Crystal	Space group	Case	Theory	Remark	Result
orthorhombic Zr3AlC	Cmcm, orthorhombic	neutral aluminum-on-zirconium antisite defect (14-fold site), 30-atom supercell	r²SCAN	-	density of states within about 0.4 eV of the Fermi level 0.625 states/eV per atom
monoclinic ordered Cd0.875Zn0.125S0.25Se0.75	Pm, monoclinic	silver dopant on a cadmium site (site 4 of 7), 1 out of 14	r²SCAN	-	calculated widest gap near the Fermi level 0.979 eV; calculated gap between filled and empty levels 0.000 eV
hexagonal Sc4As3Te	P6_3/mmc, hexagonal	-	BEEF-vdW	-	density of states within about 0.4 eV of the Fermi level 0.330 states/eV per atom
tetragonal U2Ru2Sn	P4/mbm, tetragonal	-	r2SCAN+SOC	-	density of states within about 0.2 eV of the Fermi level 1.770 states/eV per atom
(010) monoclinic Ga2Ti2O7 surface	P2_1/c, monoclinic	film thickness 14.7 Å	WC	-	ionization potential 7.12 eV
Nb2W6Mo3	C2/m	(110) surface, 13.2 Å film	vdW-DF3-opt1	-	work function 4.55 eV
monoclinic Hf2SnS5Se	Cm, monoclinic	-	HSE06+D3	-	mean electron effective mass 0.54 electron masses
tetragonal SrPdMnGe2	I-4m2, tetragonal	neutral manganese-on-palladium antisite defect, 25-atom supercell	vdW-DF-C09	doubtful: the run may have ended in a false, metastable or unconverged electronic or spin state	spin polarisation near the Fermi level -0.99 %; net spin moment of the cell 20.12 μB
cubic Co3ZnC	Pm-3m, cubic	cadmium dopant on a zinc site, 12.5% Cd doping	HSE06	doubtful: the cell isn't fully relaxed	density of states within about 0.4 eV of the Fermi level 0.156 states/eV per atom; spin polarisation near the Fermi level -23.64 %; net spin moment of the cell 44.7 μB; largest spin moment on one atom 1.955 μB
(110) AlAs surface	-	film thickness 12.1 Å	TPSS	-	surface energy 0.74 J/m²
1T-TiSe2	-	magnesium dopant on a titanium site, 1 out of 9	vdW-DF3-opt1	-	substitution energy 1.94 eV
K2ScSbTe4	P2/m	neutral Sc-on-Sb antisite, 32-atom cell, from the pure elements	GGA-PBEsol	-	formation energy -2.93 eV
triclinic ordered Sr0.5Ca1.5Al2O5	P1, triclinic	-	rigid-ion Morse (force field)	-	shear modulus (Hill average) 58.82 GPa; Young's modulus (Hill average) 155.8 GPa; highest zone-centre vibration of the computed cell 820.7 cm⁻¹; Poisson's ratio (Hill average) 0.325; longitudinal speed of sound in a polycrystal 7.723 km/s; transverse speed of sound in a polycrystal 3.935 km/s
(110) tetragonal Sc3Pd2Zn surface	P4/mmm, tetragonal	film thickness 9.3 Å	HSEsol	-	calculated band gap 0.00 eV
triclinic ordered Y3GeSe1.5S0.5	P-1, triclinic	neutral vacant yttrium site (next to 1 Ge, 2 S and 3 Se), 36-site supercell, all Δμ = 0 relative to the elemental phases	MACE-MPA-0 (machine-learned potential)	-	formation energy 2.24 eV
(110) tetragonal Mg4ZnSn3 surface	P4/mmm, tetragonal	film thickness 4.5 Å	r2SCAN+D3(BJ)-ATM	-	surface energy 0.69 J/m²
(010) orthorhombic In2AlNP2 surface	Imm2, orthorhombic	film thickness 7.9 Å	r2SCAN+D3(BJ)	-	surface energy 1.03 J/m²
(001) tetragonal NbPt8 surface	I4/mmm, tetragonal	film thickness 3.9 Å	HSE06	-	density of states within about 0.2 eV of the Fermi level 0.570 states/eV per atom
Mo4Ru6CoNi	Cm	-	SevenNet-0 (machine-learned potential)	-	highest zone-centre vibration of the computed cell 280.8 cm⁻¹; energy of mixing from Mo2Ru3Ni and Mo2Ru3Co in the P3m1 structure -1.594 meV/atom
monoclinic Sc5SnTe5	C2/m, monoclinic	-	MACE-MPA-0 (machine-learned potential)	-	formation energy -1.12 eV per atom
monoclinic ordered Hf1.5Zr0.5CN	C2/m, monoclinic	neutral vacant hafnium site (next to 3 C and 3 N), 32-atom supercell	r2SCAN+D3(BJ)	-	density of states within about 0.4 eV of the Fermi level 0.170 states/eV per atom
tetragonal ScGeNbO6	P4_2nm, tetragonal	neutral vacant oxygen site (site 3 of 3), 36-site supercell, all Δμ = 0 relative to the elemental phases	GGA-PBEsol	-	formation energy 4.54 eV
tetragonal Zr2Zn3	P4/mbm, tetragonal	neutral interstitial zirconium, zirconium-rich, 30 atoms/cell	GGA-PBEsol	-	formation energy 0.85 eV
IrAlF6	R-3	(10-10) surface, 4.3 Å film	r2SCAN+rVV10	-	electron affinity 6.36 eV